| compound | symmetry | case | method | remark | result |
|---|---|---|---|---|---|
| 3C-SiC | F-43m | P on Si's site next to a vacancy of C, 3C polytype, charge +2, C3v symmetry, atom: the defect's P, with 3 C as neighbours | PBEsol at r2SCAN's lattice | - | ωE (stiffest axis, all other atoms clamped) 455 cm-1 |
| α-quartz SiO2 | P3221 | N on O's site next to interstitial Na, charge +1, C1 symmetry, atom: the defect's N, with 2 Si and 1 Na as neighbours | r²SCAN | - | ωE (stiffest axis, all other atoms clamped) 921 cm-1; single-atom vibrational frequency along the axis of intermediate stiffness with all other atoms frozen 499 cm-1; lowest vibrational wavenumber from the single-atom partial Hessian (all other atoms frozen) 362 cm-1 |
| β-Si3N4 | P63/m | Si on N's site next to a vacancy of N, charge +2, C1 symmetry, atom: the defect's Si, with 1 N and 3 Si as neighbours | RPBE at r2SCAN's lattice | - | ωE (stiffest axis, all other atoms clamped) 538 cm-1 |
| diamond cubic Si | Fd-3m | vacancy of Si next to interstitial H, charge +1, C3v symmetry, atom: the defect's H, with 1 Si as neighbours | r²SCAN | - | ωE (stiffest axis, all other atoms clamped) 2161 cm-1; single-atom vibrational frequency along the axis of intermediate stiffness with all other atoms frozen 579 cm-1; lowest vibrational wavenumber from the single-atom partial Hessian (all other atoms frozen) 578 cm-1 |
| beta-Ga2O3 | C2/m | Be on Ga's site next to Zn on Ga's site, charge -1, at a 4-fold site of Ga and a 6-fold site of Ga, C1 symmetry, atom: the defect's Be, with 4 O as neighbours | HSE06 at r2SCAN's lattice | - | ωE (stiffest axis, all other atoms clamped) 718 cm-1 |
| monoclinic HfO2 | P21/c | P on O's site, charge +1, at a 3-fold site of O, C1 symmetry, atom: the defect's P, with 1 O and 3 Hf as neighbours | PBEsol at r2SCAN's lattice | - | ωE (stiffest axis, all other atoms clamped) 468 cm-1 |
| α-Al2O3 | R-3c | N on O's site next to Si on Al's site, charge 0, C1 symmetry, atom: the defect's Si, with 1 N and 5 O as neighbours | r²SCAN | - | ωE (stiffest axis, all other atoms clamped) 574 cm-1; single-atom vibrational frequency along the axis of intermediate stiffness with all other atoms frozen 487 cm-1; lowest vibrational wavenumber from the single-atom partial Hessian (all other atoms frozen) 455 cm-1 |
| Ge | - | complex formed by the hydrogen interstitial and a substitutional boron impurity (H(i)–B(Ge)), at the measured lattice, charge 0, C3v symmetry, atom: the defect's H, with 1 B and 1 Ge as neighbours | r²SCAN | - | ωE (stiffest axis, all other atoms clamped) 1862 cm-1; single-atom vibrational frequency along the axis of intermediate stiffness with all other atoms frozen 493 cm-1; lowest vibrational wavenumber from the single-atom partial Hessian (all other atoms frozen) 488 cm-1 |
| hexagonal La2O3 | - | complex formed by a substitutional nitrogen impurity at the oxygen site and a substitutional germanium impurity at the lanthanum site (N(O)–Ge(La)), charge +2, at a 4-fold site of O, C1 symmetry, atom: the defect's N, with 1 O, 1 Ge and 3 La as neighbours | r²SCAN | further local modes may be missing | ωE (stiffest axis, all other atoms clamped) 694 cm-1; single-atom vibrational frequency along the axis of intermediate stiffness with all other atoms frozen 543 cm-1; lowest vibrational wavenumber from the single-atom partial Hessian (all other atoms frozen) 277 cm-1 |
| monoclinic ZrO2 | P21/c | nitrogen interstitial (N(i)), charge +2, C1 symmetry, atom: the defect's N, with 2 O and 3 Zr as neighbours | r²SCAN | - | ωE (stiffest axis, all other atoms clamped) 911 cm-1; single-atom vibrational frequency along the axis of intermediate stiffness with all other atoms frozen 755 cm-1; lowest vibrational wavenumber from the single-atom partial Hessian (all other atoms frozen) 289 cm-1 |
| 2H-MoS2 | - | complex formed by the hydrogen interstitial and a substitutional oxygen impurity at the sulfur site (H(i)–O(S)), 2H polytype, at the measured lattice, charge +1, C3v symmetry, atom: the defect's H, with 1 O as neighbours | r²SCAN | - | ωE (stiffest axis, all other atoms clamped) 3504 cm-1; single-atom vibrational frequency along the axis of intermediate stiffness with all other atoms frozen 743 cm-1; lowest vibrational wavenumber from the single-atom partial Hessian (all other atoms frozen) 743 cm-1 |
| bixbyite In2O3 | Ia-3 | complex formed by a substitutional silicon impurity at the indium site and a substitutional nitrogen impurity at the oxygen site (Si(In)–N(O)), charge +3, C1 symmetry, atom: the defect's N, with 1 O and 1 Si as neighbours | r²SCAN | - | ωE (stiffest axis, all other atoms clamped) 827 cm-1; single-atom vibrational frequency along the axis of intermediate stiffness with all other atoms frozen 615 cm-1; lowest vibrational wavenumber from the single-atom partial Hessian (all other atoms frozen) 267 cm-1 |
| AlN | - | complex formed by a substitutional germanium impurity at the aluminum site and a substitutional carbon impurity at the nitrogen site (Ge(Al)–C(N)), charge +1, Cs symmetry, atom: the defect's C, with 1 Ge and 3 Al as neighbours | RPBE at r2SCAN's lattice | - | ωE (stiffest axis, all other atoms clamped) 751 cm-1 |
| monoclinic ZnGaInO4 | P2/m | complex formed by the oxygen self-interstitial and the hydrogen interstitial (O(i)–H(i)), Ga and Zn ordered in rows, charge -1, C1 but nearly Cs symmetry, atom: the defect's O, with 1 H, 1 Ga, 2 Zn and 2 O as neighbours | r²SCAN | the defect has a further local mode, which wasn't calculated | ωE (stiffest axis, all other atoms clamped) 942 cm-1; single-atom vibrational frequency along the axis of intermediate stiffness with all other atoms frozen 629 cm-1; lowest vibrational wavenumber from the single-atom partial Hessian (all other atoms frozen) 620 cm-1 |